{"formula": "LiTbS2", "sg": "R-3m", "xc": "r²SCAN", "mh (∥ ab) [m_0]": 2.2, "m*h,∥c [m_0]": 0.45}